Computed values

At the DFT-r2SCAN level, the (015) surface plane of orthorhombic Ta3Ni4Si4 [Immm, No. 71] (NSP calculation) shows a surface energy per unit area of 2.22 J/m2.
According to DFT-r2SCAN, the (110) surface of ZrCu2Zn [Fm-3m] has a surface energy per unit area of 1.82 J/m2.
At the r2SCAN+rVV10 level, the (321) surface plane of tetragonal SrY2Te4 [I-42d, No. 122] shows a surface energy per unit area of 0.57 J/m2.
At the DFT-r2SCAN level, the (212) surface plane of tetragonal TaWPt2 [P4/mmm, No. 123] shows a surface energy per unit area of 2.72 J/m2.
When BaF2 (phase not stated) is measured, the surface energy is 0.28 J/m² (78 K). According to DFT-r2SCAN, the (100) surface plane of orthorhombic BaF2 has a surface energy per unit area of 0.49 J/m2.
According to DFT-r2SCAN, the (311) surface plane of spinel CdAl2O4 [Fd-3m, No. 227] has a surface energy per unit area of 1.37 J/m2.
At the DFT-r2SCAN level, the (100) surface of BaSrIrTaO6 [F-43m] (remark: may be polar) shows a surface energy per unit area of 1.39 J/m2.
According to r2SCAN+rVV10, the (100) surface plane of tetragonal Mg34SiTe36 [P-4m2, No. 115] has a surface energy per unit area of 0.47 J/m2.
At the DFT-r2SCAN level, the (100) surface plane of monoclinic Ba5O(O2)4 [C2/m, No. 12] shows a surface energy per unit area of 0.56 J/m2.
At the DFT-r2SCAN level, the (100) surface plane of tetragonal Zn2AlPN4 [I-4, No. 82] shows a surface energy per unit area of 2.49 J/m2.
According to DFT-r2SCAN, the (100) surface plane of monoclinic Pt3InSn5 [C2/c, No. 15] has a surface energy per unit area of 0.72 J/m2.
According to DFT-r2SCAN, the (2-1-13) surface of Mo3Te4 [R-3] has a surface energy per unit area of 0.36 J/m2.
At the DFT-r2SCAN level, the (111) surface plane of cubic SnGe4Si3 [P-43m, No. 215] (remark: may be polar) shows a surface energy per unit area of 1.24 J/m2.
According to DFT-r2SCAN, the (210) surface of La3SnN [Pm-3m] has a surface energy per unit area of 0.96 J/m2.
At the DFT-r2SCAN level, the (111) surface plane of tetragonal HfZr2Ni2 [P4/mbm, No. 127] (NSP calculation) shows a surface energy per unit area of 1.94 J/m2.
At the DFT-r2SCAN level, the (110) surface plane of orthorhombic BaMgH3Cl [Pnma, No. 62] shows a surface energy per unit area of 0.33 J/m2.